Simulation summary

Compound & Symmetry & Method & Remark & Result \\
\hline
Sc3MgC & Pm-3m & r2SCAN & - & scandium electric field gradient (V_zz) -9.58 ×10²¹ V/m²; quadrupole asymmetry parameter for scandium 0.00; absolute value of eQV_zz/h at the scandium nucleus 50.9 MHz; maximum scandium nuclear quadrupole resonance (NQR) frequency 10.9 MHz; magnesium electric field gradient (V_zz) 0.00 ×10²¹ V/m²; carbon electric field gradient (V_zz) 0.00 ×10²¹ V/m² \\
ScRuPdZn & Pmmm & r2SCAN & metallic, and in good metals electrons carry most of the heat & B/G 2.30; longitudinal sound velocity 5.32 km/s; transverse wave speed c_T 2.79 km/s; v_m 3.12 km/s; Debye temperature 377 K; minimal lattice thermal conductivity (k_min) 1.0 W/(m·K) \\